Calculated properties

According to HSE06, Ag substituting for Mg (13-fold site) in Mg2Hf2Pt3 (space group R3m) (1 in 8) (remark: doubtful: it includes the strain energy of another functional's geometry) has a substitution energy E_sub of 1.4 eV.